First-principles data

HfPd7As2 (I4/mmm) / r2SCAN meta-GGA / elastic stiffness constant C11 210 GPa / elastic stiffness constant C12 134 GPa / elastic stiffness constant C13 147 GPa / elastic stiffness constant C33 187 GPa / elastic stiffness constant C44 65.5 GPa / elastic stiffness constant C66 43.1 GPa
C13H12N2O (P-1) / r2SCAN+rVV10 / elastic stiffness constant C44 5.6 GPa / elastic stiffness constant C55 7.5 GPa / elastic stiffness constant C66 7.4 GPa / elastic stiffness constant C14 -0.7 GPa / elastic stiffness constant C15 0.4 GPa / elastic stiffness constant C16 -2.6 GPa
La2AuZnGe2 (Pmm2) / r2SCAN meta-GGA / elastic stiffness constant C44 53.6 GPa / elastic stiffness constant C55 44.1 GPa / elastic stiffness constant C66 46.2 GPa
MgSb (Pbca) / r2SCAN+rVV10 / elastic stiffness constant C11 77.9 GPa / elastic stiffness constant C12 28.7 GPa / elastic stiffness constant C13 29.1 GPa / elastic stiffness constant C22 84.3 GPa / elastic stiffness constant C23 27.1 GPa / elastic stiffness constant C33 55.6 GPa
YMg5Ni (Cmcm) / r2SCAN meta-GGA / elastic stiffness constant C11 62.7 GPa / elastic stiffness constant C12 47.9 GPa / elastic stiffness constant C13 51.0 GPa / elastic stiffness constant C22 76.4 GPa / elastic stiffness constant C23 31.4 GPa / elastic stiffness constant C33 61.9 GPa
YScNi10 (Pmmm) / r2SCAN meta-GGA / elastic stiffness constant C11 339 GPa / elastic stiffness constant C12 105 GPa / elastic stiffness constant C13 102 GPa / elastic stiffness constant C22 271 GPa / elastic stiffness constant C23 121 GPa / elastic stiffness constant C33 272 GPa
Ta2VIr (Fm-3m) / r2SCAN meta-GGA / elastic stiffness constant C11 452 GPa / elastic stiffness constant C12 159 GPa / elastic stiffness constant C44 76.6 GPa
SrIn2CrF8 (P-1) / r2SCAN+U / elastic stiffness constant C44 31.6 GPa / elastic stiffness constant C55 19.3 GPa / elastic stiffness constant C66 37.6 GPa / elastic stiffness constant C14 0.3 GPa / elastic stiffness constant C15 -1.2 GPa / elastic stiffness constant C16 5.4 GPa
BaCu(CO3)F2 (P6_3/m) / r2SCAN meta-GGA / elastic stiffness constant C11 138 GPa / elastic stiffness constant C12 69.4 GPa / elastic stiffness constant C13 38.8 GPa / elastic stiffness constant C33 102 GPa / elastic stiffness constant C44 34.4 GPa
Lu2MnS4 (Fd-3m) / r2SCAN meta-GGA / elastic stiffness constant C11 99.2 GPa / elastic stiffness constant C12 56.7 GPa / elastic stiffness constant C44 35.4 GPa
SrFeSn(PO4)3 (R-3) / r2SCAN+U / elastic stiffness constant C15 5.0 GPa
Sr7NbSi2N9 (P2_1/m) / r2SCAN meta-GGA / elastic stiffness constant C44 41.2 GPa / elastic stiffness constant C55 60.6 GPa / elastic stiffness constant C66 49.6 GPa / elastic stiffness constant C15 -13.4 GPa / elastic stiffness constant C25 7.7 GPa / elastic stiffness constant C35 -27.6 GPa
Sr2Zn(BO3)2 (C2/m) / r2SCAN meta-GGA / elastic stiffness constant C11 184 GPa / elastic stiffness constant C12 87.4 GPa / elastic stiffness constant C13 50.1 GPa / elastic stiffness constant C22 297 GPa / elastic stiffness constant C23 58.1 GPa / elastic stiffness constant C33 150 GPa
HfCo2SiB (I4mm) / r2SCAN meta-GGA / elastic stiffness constant C11 388 GPa / elastic stiffness constant C12 165 GPa / elastic stiffness constant C13 150 GPa / elastic stiffness constant C33 365 GPa / elastic stiffness constant C44 162 GPa / elastic stiffness constant C66 189 GPa
La4GePS2 (P2/m) / r2SCAN+rVV10 / elastic stiffness constant C11 125 GPa / elastic stiffness constant C12 40.2 GPa / elastic stiffness constant C13 53.2 GPa / elastic stiffness constant C22 133 GPa / elastic stiffness constant C23 55.7 GPa / elastic stiffness constant C33 117 GPa
La6Sb3AsP2 (C2/m) / r2SCAN+rVV10 / elastic stiffness constant C44 63.3 GPa / elastic stiffness constant C55 32.5 GPa / elastic stiffness constant C66 29.6 GPa / elastic stiffness constant C15 15.2 GPa / elastic stiffness constant C25 -8.7 GPa / elastic stiffness constant C35 -8.3 GPa